First-principles data

With HSE06 ΔSCF on r2SCAN+rVV10 geometries, we obtain for a surface Hf atom (bonded to 6 O, and to O of the adsorbate; 1.6 Å below the adsorbate-free surface's top heavy atom) beside intact adsorbed acetic acid on aminated monoclinic HfO2(001) (bridging NH2: 3.8 nm⁻², bridging OH: 3.8 nm⁻²) (coverage 0.95 × 10¹⁴ cm⁻²) (remark: its lab check passed, but had no case like this; the surface is metastable, as it has a lower form; its calibration, in a metal, may not carry over; at best metastable, as a reacted form is lower; a bond of the surface opens; less sure for a transition metal in a compound) a Hf 4f7/2 binding energy (referenced to the vacuum level of the adsorbate-free surface, calibrated to one measured line) of 20.95 eV.